CoPd5HfGe4 (Amm2, No. 38) was studied in HSE (remark: doubtful: the cell and its end members may not have kept one structure), where its mixing energy relative to Co6HfGe4 and Pd6HfGe4 in the P-6m2 structure equals 24.30 meV/atom.

Within WC, Co5PdHfGe4 (Amm2, No. 38) (remark: doubtful: it includes the strain energy of another functional's geometry) is found to have a mixing energy relative to Co6HfGe4 and Pd6HfGe4 in the P-6m2 structure of 27.87 meV/atom.